Simulation summary

Within DFT-r2SCAN, an In atom (bonded to 7 O; to 6 O without the defect; 3.69 Å from the defect) at interstitial H (charge -1; as H on metal; nearest metals In at 1.9 Å, In at 1.9 Å, In at 3.0 Å, In at 3.1 Å and In at 3.4 Å) in amorphous In-Zn oxide (In:Zn = 2:1) (remark: such values missed their lab check, which had only other elements; a learned potential made the glass; the structure isn't a minimum in HSE06; usually not the lowest form at this charge) is found to have a ¹¹⁵In NQCC (C_Q) of -200 MHz and a η (EFG) of 0.45.

The band of the O-H stretch of weakly hydrogen-bonded OH bonded to Si (one mode per cell) at the reacting site after the step O-H* + SiMe2(NMe2)2 → O-SiMe(NMe2)2* + CH4 on alpha-cristobalite SiO2 (101) surface carrying 4.9 × 10¹⁴ single silanols/cm² (in-plane cell area of 1.6 nm²) was studied in r2SCAN+rVV10 (remark: not checked against measurements; the product may have lower forms), where its infrared intensity I_⊥ (per cell, field perpendicular to the surface plane) equals 10 km/mol.

Within LAK + Landauer transport, O at the Σ11 (113) symmetric tilt boundary about [1-10] in fcc Rh (solute in interstitial positions, 1.19 per nm² of boundary area) (remark: the same calculation in r2SCAN missed its lab check on pure metals' clean boundaries; may not be converged) is found to have a RA_doped − RA_clean of 0.048 fΩ m², an AR of 0.234 fΩ m², a mean electron reflectivity of 35.8 % and an area-normalised Landauer conductance, G/A of 1.527 ×10¹⁵ S/m².

Within DFT-r2SCAN, a Ga atom (bonded to 4 O; 2.64 Å from the defect) at interstitial H (charge -1; as a hydroxyl; nearest metals Ga at 2.3 Å, Ga at 2.6 Å, In at 2.9 Å, Ga at 2.9 Å and Zn at 3.0 Å) in InGaZnO4 (amorphous, quench rate = 270 K/ps) (remark: such values missed their lab check; a learned potential made the glass; metals trap two of the electrons, and in HSE06 such forms are almost never as stable as charge +1; includes a lasting rearrangement of the glass) is found to have a ⁷¹Ga quadrupole coupling C_Q (eQV_zz/h) of 12.8 MHz and a η (EFG) of 0.84.

an intermediate of the gas-phase reaction Si(CH3)3(N(CH3)2) + Si(NH2)4 → Si(CH3)3(NH2) + Si(NH2)3(N(CH3)2) (singlet, with both the old and the new bonds; second reactant: a molecular model of an amino group; surface modeled: silicon nitride) was studied in r2SCAN-D4//ωB97X-D3(BJ) (remark: not checked against measurements), where its relative enthalpy at 298 K (vs. separated reactants) equals 99.7 kJ/mol.

Within DD-RSH-CAM, N(i) in ZnO (remark: this charge state isn't settled) is found to have a shortest N–O bond length, q = +3 of 1.22 Å, a shortest N–O bond length, q = +1 of 1.22 Å and a shortest N–O bond length, q = 0 of 1.35 Å.

(111) cleavage through a layer of substitutional Pb on Si sites in Si in #227 (Pb coverage 1.95 atoms nm⁻² or 1 per 4 primitive 1×1 cells, no net cell charge, cleavage through a 2.36 Å interlayer gap) was studied in DFT-r2SCAN, where its tensile stress across the cleavage plane when rigidly opened by 2.2 Å equals 2.54 GPa.

the gas-phase dissociation BCl(PH3)⁺ → BCl + PH3⁺ was studied in ωB97M-V//ωB97X-D3(BJ) (remark: not checked against measurements), where its dissociation energy at 0 K equals 2.75 eV.

Within DFT (LDA), anatase TiO2 with 1 Al for Ti and 1 F for O in 8 formula units (lowest arrangement found, stress-free, space group Cm, the ideal anatase cell's axes a ≤ b) (remark: not checked against measurements; includes local shifts around the defects) is found to have a mean Ti polar displacement ⟨u_a⟩ of 0.017 Å, an average polar displacement of Ti along b of 0.000 Å, a c component of the average Ti polar displacement of 0.045 Å and a P_ionic from formal oxidation states of 7.1 μC/cm2.

the reaction Ru(CH2CHCH2)(cod)* → Ru(CH2CHCH2)* + cod* on Ru(0001) (cod: 1,5-cyclooctadiene) was studied in r2SCAN+rVV10//rev-vdW-DF2 (remark: the same calculation in rev-vdW-DF2 missed its lab check; only an estimate, as no saddle converged), where its activation barrier relative to the adsorbed reactant equals 1.79 eV.

Within scalar-relativistic ωB97M-V, a free pair of neutral iodine and tungsten atoms (state: lowest found, energy reference: free atoms) (remark: not checked against measurements; lacks spin-orbit coupling, which matters here) is found to have a pair potential V(r) at r = 1.2 Å of 134.5 eV, a pair potential V(r) at r = 1.3 Å of 90.44 eV, a pair potential V(r) at r = 1.4 Å of 60.88 eV, a pair potential V(r) at r = 1.5 Å of 39.99 eV, a pair potential V(r) at r = 1.6 Å of 25.74 eV and a pair potential V(r) at r = 1.8 Å of 9.462 eV.

Within DFT-PBEsol, Ni solute at the Σ19 (116)/[1-10] symmetrical tilt grain boundary of bcc Mo (solute concentration at the boundary of 1 atom/0.61 nm²) (remark: only its sign in r2SCAN was checked against measurements) is found to have a Rice-Wang change in cleavage work per impurity atom (negative when embrittling), impurity at its minimum-energy site on either cleaved surface of 0.06 eV.

Within ωB97M(2) with measured sublimation enthalpies and rev-vdW-DF2's formation energy of the solid, the reaction 2 Co(acac)3(g) + 9 Al(CH3)3(g) → Co2Al9(s) + 1/2 CH3CHCH2(g) + 27/2 C2H4(g) + 12 CO(g) + 33/2 CH4(g) (acac: acetylacetonate) (remark: the same calculation in ωB97M-V missed its lab check) is found to have a reaction enthalpy at 298 K of 8.81 eV.

Within scalar-relativistic PBE0, a free pair of neutral krypton and lanthanum atoms (state: lowest found, energy reference: free atoms) (remark: not checked against measurements) is found to have a pair potential V(r) at r = 1.4 Å of 61.37 eV, a pair potential V(r) at r = 1.5 Å of 43.45 eV, a pair potential V(r) at r = 1.6 Å of 30.93 eV, a pair potential V(r) at r = 1.8 Å of 15.63 eV, a pair potential V(r) at r = 2 Å of 7.925 eV and a pair potential V(r) at r = 2.2 Å of 4.008 eV.

Within DFT-r2SCAN, substitutional O (O_Al) in the off-centre configuration in Os2Al3 in #139 (Al site, Wyckoff 4e) (remark: not checked against measurements) is found to have a relative formation energy of O (most stable site = 0) under extreme Os-rich conditions, at which a native defect forms at no energy cost of 1.35 eV, a relative formation energy of O (most stable site = 0) under extreme Al-rich conditions, at which a native defect forms at no energy cost of 3.98 eV and a formation energy above that of the most favorable O site, for chemical potentials at the middle of their allowed range of 2.66 eV.

atomic Zr (isolated, charge 0) (spin-polarized, lowest-energy state found) was studied in scalar-relativistic r2SCAN (remark: r2SCAN's free Zr atom has a configuration that isn't the lowest in CCSD(T)), where its net number of unpaired spins equals 4 and its highest occupied orbital energy equals -3.19 eV.

A surface Co atom (bonded to 9 Co, and to C and O of the adsorbate; level with the adsorbate-free surface's top heavy atom; one of 3 alike) beside intact adsorbed Mo(CO)6 on bare Co(0001) (coverage 1.19 per nm²) was studied in PBEsol ΔSCF on r2SCAN+rVV10 geometries (remark: its lab check passed, but had no case like this; at best metastable, as a reacted form is lower; about the mean of a spin-split line), where its Co 2p3/2 binding energy shift relative to the substrate peak equals -0.08 eV.

An O atom (bonded to 2 Ga and 1 Zn; 3.74 Å from the defect) at interstitial H (charge +1; as a hydroxyl; nearest metals Ga at 2.3 Å, Ga at 2.4 Å, Zn at 2.4 Å, Ga at 2.7 Å and Ga at 2.8 Å) in amorphous gallium zinc oxide with an atomic Ga:Zn ratio of 5:1 was studied in HSE06 on r2SCAN geometries (remark: such values missed their lab check; a learned potential made the glass), where its ¹⁷O quadrupole coupling constant (C_Q) equals 5.45 MHz.

Within HSE06 on r2SCAN+rVV10 geometries, polar orthorhombic (Pca21) HfO2 with Mg on 3.12% of the cation sites and compensating vacancies on 1.56% of the O sites ((001) film at +1% biaxial strain, one quasi-random Hf31MgO63 cell) (remark: not checked against measurements) is found to have a computed electronic band gap (counting any defect levels) of 5.35 eV.

Within HISS, interstitial F in amorphous In-Ga-Zn oxide (In:Ga:Zn = 1:4:1) (Fermi level at the conduction band minimum, against ½F2) (remark: a learned potential made the glass; not checked against measurements) is found to have a standard deviation of the defect formation energy across sites (q = -1) of 0.37 eV.

The V(O)–V(O) complex in polar orthorhombic HfO2 in #29 (charge -1, spin 1/2, on the O site with 4 Hf at a mean 2.18 Å and the O site with 4 Hf at a mean 2.18 Å, about C1 symmetry, nucleus: Hf with 5 O at 2.10 to 2.23 Å, with the most spin) was studied in DFT-HSE06 (remark: this charge is never the stable one; the electron may be partly the host's own), where its atomic spin population (Voronoi partitioning) equals 0.274 electrons, its atomic s spin population ρ_s (PAW sphere) equals 0.001 electrons, its p contribution to the site's PAW-sphere spin magnetisation equals 0.004 electrons and its atomic d spin population ρ_d (PAW sphere) equals 0.182 electrons.

the reaction cyclo[C(CHCH3)CHCHCHCH]* → cyclo[C(CCH3)CHCHCHCH]* + H* on Al/Ni-terminated NiAl(110) was studied in RPBE//rev-vdW-DF2, where its apparent activation barrier, referenced to the gas-phase reactant equals 1.41 eV.

WOCl3 adsorbed on Si-terminated tetragonal WSi2(112) was studied in rev-vdW-DF2 (remark: this method missed its lab check; the surface itself rearranges; some starts fell apart, so it may be short-lived), where its energy of adsorption (negative = exothermic) equals -3.08 eV and its ΔE_f [W(s), HCl(g), H2O(g), H2(g) reference] equals -3.31 eV.

Within DFT-r2SCAN, the N(O)–Al(Ti) complex in anatase (TiO2) (charge-state-specific ground-state geometry) (remark: not checked against measurements) is found to have a relaxation volume in charge state +1 with the Fermi level at the valence band maximum of 9.0 Å3 and a relaxation volume of the defect with charge +1, electron chemical potential at the CBM of 8.5 Å3.